| Formula | Case | Method | Remark | Potential energy V (zero for the slab at rest with the projectile far away) [eV] |
|---|---|---|---|---|
| Si(111) fully capped with H on top Si sites, 7.8 nm⁻² of which have been exchanged for F | one impact of a neutral 50 eV Ar atom, incident along the normal, aimed at a point 0.1 Å from the highest Si atom, on a line that passes 0.10 Å from F 1.6 Å above the top and 0.10 Å from Si at the top, slab at 0 K, at the moment of the greatest force on the projectile | r2SCAN | not checked against measurements; one trajectory, not a mean | 23.20 |